underdense amorphous InGaZnO4 of density 5.24 g/cm³, In atom (bonded to 6 O; 3.42 Å from the defect) at an O vacancy holding two H (charge +2; as one H on metal and a hydroxyl; the missing O was bonded to 2 Ga and 1 Zn; nearest metals Ga at 1.9 Å, Ga at 1.9 Å, Zn at 2.6 Å, In at 3.6 Å and Ga at 3.8 Å)
functional: HSE06 on r²SCAN geometries
remark: such values missed their lab check, which had only other elements; a learned potential made the glass
QCC C_Q for In-115: -360 MHz